Simulation summary

At the transition-state theory on RPBE with r2SCAN+rVV10's prefactor level, a lone Mo adatom on 1.5% biaxially compressed Al(111) (remark: not checked against measurements; functionals disagree on its spin) shows a rate per path of hopping in the easiest direction (25 °C) of 7.2e+09 s⁻¹, a rate per path of hopping in the easiest direction (100 °C) of 2.5e+10 s⁻¹ and a rate per path of hopping in the easiest direction (250 °C) of 1e+11 s⁻¹.